First-principles data

SrGeTe3 (space group P2_1/c); r2SCAN+rVV10; distance to the next valence band 0.00 eV